Simulation summary

We ran DFT-r2SCAN on orthorhombic CaPtSb (#62) and found that its shear modulus is 41 GPa and its Young's modulus is 106 GPa.

When cubic FeNi (#227) is calculated with DFT-r2SCAN, the shear modulus is 75 GPa and the Young's modulus is 199 GPa.

When Fe5Ir3 (Cmmm) is calculated with DFT-r2SCAN, the shear modulus is 115 GPa and the Young's modulus is 296 GPa.

When BeSnAsP (Cc) is calculated with DFT-r2SCAN, the shear modulus is 51 GPa and the Young's modulus is 124 GPa.

We ran DFT-r2SCAN on orthorhombic La$_3$Mg$_2$Pd$_3$In (#38) and found that its shear modulus is 24 GPa and its Young's modulus is 65 GPa.

When cubic Na$_2$Sn$_2$Se$_3$ (#199) is calculated with r2SCAN+rVV10, the shear modulus is 8 GPa and the Young's modulus is 21 GPa.

We ran r2SCAN+rVV10 on tetragonal Ba$_3$V$_2$O$_7$ (#139) and found that its shear modulus is 65 GPa and its Young's modulus is 169 GPa.

When monoclinic LiSrGaN$_2$ (#12) is calculated with DFT-r2SCAN, the shear modulus is 65 GPa and the Young's modulus is 158 GPa.

When Sc3Ir4Zn (P4/mmm) is calculated with DFT (LDA), the shear modulus is 90 GPa and the Young's modulus is 236 GPa.

We ran DFT-r2SCAN on Mn3Fe2 (R-3m) and found that its shear modulus is 55 GPa and its Young's modulus is 139 GPa.

We ran DFT-r2SCAN on tetragonal PrScGe (#139) and found that its shear modulus is 47 GPa and its Young's modulus is 115 GPa.

We ran DFT-r2SCAN on tetragonal Ti$_3$Ru$_4$Si (#123) and found that its shear modulus is 134 GPa and its Young's modulus is 340 GPa.